{"compound": "RbMnTlF6", "space_group": "Imma", "method": "PBE+U", "heat of formation [eV/atom]": -2.64}